Computed values

3.3 HF nm⁻² on initially bare hexagonal La2O3(0001), 1.20 nm² cell by r2SCAN+rVV10 (remark: a rebuilt layer, which a real surface needn't reach; from a provisional projection) -> ICOHP_avg(F–La) for introduced F bound to 4 La (the highest of them more than 0.6 Å above that F) -2.14 eV, mean fluorine–lanthanum bond order from ICOBI for added fluorine that is 4-fold coordinated by lanthanum and sits over 0.6 Å below at least one of those atoms 0.23